Simulation summary

At the DFT (r2SCAN) level, Mn-segregated Ru(0001)/α-quartz SiO2(0001) coincidence interface, O-terminated (most stable interstitial site, one solute atom per 0.82 nm², matched at 13:4 surface cells, rotated by 13.9°, SiO2 strained by -0.9% and -0.9%) (remark: not checked against measurements; an idealized interface, with no sites tried inside the SiO2) shows a dopant or impurity segregation energy, bulk Ru substitutional site as zero (negative if trapped) of -1.80 eV.
According to DFT (r2SCAN), V at the (11-22)[1-100] symmetric tilt grain boundary of hcp Ru (substituting on the most compressed Ru site, one solute atom per 0.95 nm²) (remark: this method missed its lab check) has a dopant or impurity segregation energy, bulk Ru substitutional site as zero (negative if trapped) of -0.07 eV.
At the DFT (PBEsol) level, Cl at the Ru(0001)/N-terminated wurtzite AlN(000-1) coincidence interface (one solute atom per 0.76 nm², matched at 4:3 surface cells, rotated by 30°, AlN strained by 0.5% and 0.5%) (remark: not checked against measurements; an idealized interface, with no sites tried inside the AlN) shows a lowest segregation energy, referenced to a substitutional site in bulk Ru (negative values favour segregation) of -2.10 eV.
According to DFT (r2SCAN), Zn at the coincidence interface of Ru(0001) with Ta-terminated WC-type TaN(0001) (substituting on the most compressed Ru site, one solute atom per 1.01 nm², matched at 16:13 surface cells, rotated by 13.9°, TaN strained by 2.2% and 2.2%) (remark: not checked against measurements; an idealized interface, with no sites tried inside the TaN) has a dopant or impurity segregation energy, bulk Ru substitutional site as zero (negative if trapped) of -0.14 eV.
According to DFT (r2SCAN), Pt at the coincidence interface of Ru(0001) with Ti-terminated TiN(111) (one solute atom per 1.01 nm², matched at 16:13 surface cells, rotated by 13.9°, TiN strained by 0.3% and 0.3%) (remark: not checked against measurements; an idealized interface, with no sites tried inside the TiN) has a lowest segregation energy, referenced to a substitutional site in bulk Ru (negative values favour segregation) of -0.69 eV.